Calculated properties

Within MACE-MPA-0 (machine-learned potential), TlCuO (Pmmm) is found to have a bulk modulus of 45 GPa.
Within PBEsol, Mg3ZnO4 (Pmmm) (-3% uniaxial strain along [100], other dimensions held) (remark: without LO-TO splitting) is found to have a highest zone-center phonon frequency of 591 cm⁻¹.
wurtzite GaN (P63mc) (+2.4% biaxial strain in the (11-20) plane) was studied in PBE (remark: doubtful), where its static dielectric constant equals 11.7. As measured, unstrained GaN (wurtzite, P63mc) has a static permittivity of 8.9 (298 K).
Within HSE06@PBE, HZO (Pc) is found to have a calculated band gap of 5.95 eV.
Al3B5N8 (P3m1) was studied in vdW-DF, where its calculated band gap equals 0.00 eV.
Within PBE, Pb4SSeTe2 (P2/m) (remark: without LO-TO splitting) is found to have a highest zone-center phonon frequency of 148 cm⁻¹.
Within PBEsol, CaMg2Sb2 (P-3m1) (biaxially strained by +1.5% in the (0001) plane) (remark: doubtful) is found to have a mean electronic relative permittivity of 10.83 and a long-wavelength refractive index (mean over directions) of 3.291.
Within PET-OMat-S (machine-learned potential), NbO6Sr2Ti (P4/mmm) (biaxially strained by +0.5% in the (001) plane) is found to have a volume of 13.1 Å³ per atom.
Within PBE+U, AgNiO4Ti (Imma) is found to have a lattice constant a of 6.099 Å, a lattice constant b of 6.469 Å and a lattice constant c of 8.450 Å.
Within PET-OMat-S (machine-learned potential), Pb2SSe (C2/c) is found to have a volume of 28.5 Å³ per atom.
As4Cd2GePb (I-4) was studied in PET-OMat-S (machine-learned potential), where its bulk modulus equals 45 GPa.
Within MACE-MPA-0 (machine-learned potential), Al3In5N8 (P3m1) is found to have a formation energy of -0.43 eV per atom.
Within RPBE, NbSi4TaV2 (Pmmm) (remark: doubtful: it includes the strain energy of another functional's geometry) is found to have a formation energy of -0.24 eV per atom.
Within PET-MAD-S 1.6 (machine-learned potential), a nanosheet of boron nitride (-2.4% uniaxial strain along the shortest lattice vector) (remark: without LO-TO splitting) is found to have a highest zone-center phonon frequency of 1301 cm⁻¹.
GeO6Si2 (C2) (in the SnSi2O6 lattice) was studied in HSE06@PBE, where its calculated smallest direct gap equals 6.372 eV.
Nb3Se4 (P63/m) was studied in r²SCAN+SOC, where its density of states within about 0.4 eV of the Fermi level equals 0.419 states/eV per atom.
Within MACE-MPA-0 (machine-learned potential), LiNi3Cu3Ga (Amm2) is found to have a bulk modulus of 120 GPa.
Within PBEsol, Cd2IP (R3m) (biaxially strained by -1.5% in the (0001) plane) is found to have an energy relative to the unstrained cell of 4.799 meV/atom and a mean in-plane stress, positive in tension of -1.627 GPa.
HfSe8Zr3 (P-4m2) was studied in MACE-MPA-0 (machine-learned potential), where its lowest optical phonon at the zone centre (negative if imaginary) equals -36.07 cm⁻¹.
IPSn (Cm) (+3.38% shear deformation between [010] and [001]) was studied in PBEsol (remark: doubtful: the k-points may have missed a band edge, or a crossing of bands), where its calculated band gap equals 0.41 eV.
Br2Cl2MnZn (C2/m) was studied in r²SCAN0, where its net magnetic moment equals 0.83 μB per atom.
Ba3Co4O12Sr (Pm) (spin polarization neglected) was studied in HSE06, where its calculated band gap equals 0.00 eV.
Within AM05, Cu3LiSi2 (P-3m1) is found to have a volume of 14.0 Å³ per atom.
lithium metatitanate (Immm) (+2.25% shear deformation between [001] and [100]) was studied in PET-MAD-S 1.6 (machine-learned potential), where its energy relative to the unstrained cell equals 0.291 meV/atom and its shear stress equals 0.536 GPa.